Computed values

Compound & Space group & Case & Theory & Second-order elastic constant C$_{33}$ [GPa] & Second-order elastic constant C$_{44}$ [GPa] & Polycrystalline Poisson's ratio ν (Hill average) & Speed of sound (longitudinal, polycrystalline) [km/s] & v$_{t}$ (polycrystal) [km/s] & Elastic Debye temperature θ$_{D}$ [K] \\
\hline
HfMgTe$_{2}$ & P6$_{3}$/mmc & - & DFT-r2SCAN & 123.8 & 48.49 & 0.275 & 3.980 & 2.217 & 251.9 \\
HfCoSi & R-3m & on the lattice of VCoSi & DFT-r2SCAN & 360.5 & 140.5 & 0.363 & 6.267 & 2.903 & 410.9 \\